Ru2Ni (P-3m1), +2.4% biaxial strain in the (0001) plane, other dimensions held | DFT-r2SCAN | density of states N(E) averaged over approximately E_F ± 0.2 eV 1.409 states/eV per atom | mean carrier speed at the Fermi energy 3.604 10⁵ m/s | orientationally averaged unscreened plasma frequency 7.174 eV | ħω_p,ab 7.760 eV | free-carrier plasma energy in the c direction 5.829 eV | directionally averaged resistivity–mean free path product 4.575 10⁻¹⁶ Ω m²
ordered MgSn0.5Si0.5As2 (No. 82) | SevenNet-l3i5 (machine-learned potential) | lowest q = 0 optical phonon frequency ν_opt (minus sign if imaginary) 60.60 cm-1
Pt2Pd3Li (No. 123) | DFT-r2SCAN | mean atomic volume 14.4 Å³ per atom
Ir2CoCuAl4 (No. 21) | DFT-r2SCAN | E_f -0.66 eV per atom